In5LaPd [P4/mmm] by r²SCAN+rVV10 → E_form -0.57 eV/atom
MgGa2S4 (magnesium thiogallate) [I-4] by r²SCAN+rVV10 → net magnetic moment μ 0.00 Bohr magnetons per atom
InP3Sr3 [Pnma] by strained cells' stresses (r²SCAN+rVV10) → longitudinal (P-wave) modulus fed into AMSET 84 GPa
Cu4YZn8 [I4/mmm] by r²SCAN, at 300 K with vibrations → V(300 K) from r2SCAN with phonon contributions 14.46 A^3/atom
beta′-RuTa by r²SCAN → net magnetic moment μ 0.00 Bohr magnetons per atom
K2Pb2O3 [I213] by r²SCAN → calculated bandgap energy 1.99 eV
Ga2AlN3 [Imm2] by MPB, on r²SCAN with the gap of HSE06 → minimum waveguide pitch (two guides, λ = 532 nm) 788 nm
Hf2Si (dihafnium silicide) [I4/mcm] by G0W0@r²SCAN → τ_e at 2 eV (G₀W₀) 8.1 fs, inelastic mean free path (IMFP) of 2 eV electrons from G₀W₀ 3.4 nm, inelastic mean free path (IMFP) of 5 eV electrons from G₀W₀ 0.8 nm, G0W0 quasiparticle lifetime of holes 2 eV below the Fermi level 4.7 fs, inelastic scattering length of holes at 2 eV in the G0W0 approximation 1.9 nm